DFT results

[r2SCAN-D4/SMD//B3LYP-D4] aqueous reaction with reactants HF and Ge(OH)3(OGeH3) and products GeH3(OH) and GeF(OH)3, purely implicit solvation in pure water, undissociated molecules at 1 M (remark: checked against only a few measurements; the continuum hydrates HF too weakly): Gibbs free energy of reaction at 25 °C = -26.0 kJ/mol